With DFT-PBEsol, we obtain for CCa2Ni6Sn (R-3m) a formation energy from the elements of -0.24 eV per atom. With MACE-MPA-0 (machine-learned potential), we obtain for GaMnSi (Pnma) a formation energy from the elements of -0.12 eV per atom. Calculations on Al3B2GaN6 (P3m1) with rSCAN (remark: doubtful: it includes the strain energy of another functional's geometry) yield a formation energy from the elements of -1.03 eV per atom. Calculations on HfPt5Y4 (P4/mmm) with DFT-PBEsol yield a formation energy from the elements of -1.13 eV per atom. With DFT-PBEsol, we obtain for BrKO3 (P21/m) (remark: doubtful) a formation energy from the elements of -0.75 eV per atom. In experiments on BrKO3 (R3m), the formation enthalpy is -360.2 kJ/mol (298 K). Calculations on AlCr3FeSe8Zn (R3m) with DFT-PBEsol (remark: not the ground state) yield a formation energy from the elements of -0.50 eV per atom. Calculations on Pd6SbY (P4/mmm) with DFT-HSE06 (remark: doubtful: it includes the strain energy of another functional's geometry) yield a formation energy from the elements of -0.80 eV per atom. Calculations on Ni7Ag4 (C2/m) with DFT-r2SCAN yield a formation energy from the elements of 0.23 eV per atom. With vdW-DF-cx, we obtain for Ge2Sc6SnZn6 (C2/m) (remark: doubtful: it includes the strain energy of another functional's geometry) a formation energy from the elements of -0.47 eV per atom. Calculations on MoPdTi2 (P4/mmm) with DFT (LDA) yield a formation energy from the elements of -0.46 eV per atom. With PET-MAD-S 1.6 (machine-learned potential), we obtain for AlGa3S4Sn4 (Pm) (remark: doubtful: it includes the strain energy of another functional's geometry) a formation energy from the elements of -0.40 eV per atom. Calculations on Al3NiZr2 (R-3m) with DFT-r2SCAN yield a formation energy from the elements of -0.63 eV per atom. Calculations on ordered Cd0.75Zn0.25Te (R3m) with DFT-HSE06 yield a formation energy from the elements of -0.58 eV per atom. With DFT-PBEsol, we obtain for Al4As5In2Sb (P3m1) a formation energy from the elements of -0.28 eV per atom. With DFT-r2SCAN, we obtain for AgCuLi5 (Imm2) a formation energy from the elements of -0.02 eV per atom. With DFT-HSE06, we obtain for GdAsO4 (I41/a) (remark: doubtful: it includes the strain energy of another functional's geometry) a formation energy from the elements of -2.44 eV per atom.